First-principles data

r2SCAN+rVV10 predicts that a Pt(111)/Rh(111) stack has a work of separation of 4.50 J/m², a shortest distance across of 2.73 Å and a contact potential of 0.554 eV.
r2SCAN+rVV10 gives an Ag(110)/IrAs3(110) stack, lattice match 3 a shortest distance across of 2.61 Å and an interface dipole of -0.344 eV.
r2SCAN+rVV10 predicts that a RbI(100)/MgIn2S4(100) stack has a work of separation of 0.289 J/m², a shortest distance across of 3.07 Å and an interface dipole of -0.803 eV.
r2SCAN+rVV10 predicts that a BaS(100)/ScAuSn(100) stack has a work of separation of 1.08 J/m², a shortest distance across of 2.82 Å and an interface dipole of -2.23 eV.